Zn3CdS2Se2 in Cm, monoclinic was studied in DFT (PBEsol), where its CBM effective mass equals 0.12 m₀.

Within DFT (r2SCAN), ScGa2AlN4 in Cmmm, orthorhombic (biaxially strained by +3% in the (010) plane) (remark: without LO-TO splitting) is found to have a highest optical phonon frequency at Γ of 701 1/cm.

La2PdZnO6 in R-3, rhombohedral was studied in DFT (r2SCAN), where its incompressibility equals 168 GPa.

Within MACE-MPA-0 (machine-learned potential), Ti3TaN in Pm-3m, cubic is found to have a polycrystalline longitudinal sound velocity of 5.674 km/s, a vt (polycrystal) of 2.780 km/s and an elastic Debye temperature θD of 380.3 K.